Simulation summary

transition-state theory on rev-vdW-DF2//r2SCAN+rVV10 run on non-crystalline HfO2 with 6.7 surface OH groups per square nanometer, reaction O-H* + Hf(NMe2)4 → O-Hf(NMe2)3* + HNMe2 (Hf(NMe2)4 = tetrakis(dimethylamido)hafnium) at a full inhibitor layer of butanoic acid (bound by nPrCOOH + OH* → C4H7O2* + H2O; 5.0 per nm²), less one molecule per cell,, 1.19 nm² cell, gas at 10 Pa (remark: not checked against measurements; a surface atom is drawn up, over an unknown barrier; an unconfirmed saddle; one patch of a glass that a learned potential made; the top may be a constrained point on the way into the layer; with estimated vibrations) finished: Arrhenius activation energy of the reaction from the adsorbed state (250 °C) = 1.31 eV, log10 of the rate constant of the reaction from the adsorbed state in s⁻¹ (250 °C) = -3.4, log10 of the reverse rate constant in s⁻¹ (250 °C) = 6.2, log10 of the reaction probability per collision (250 °C) = -16.7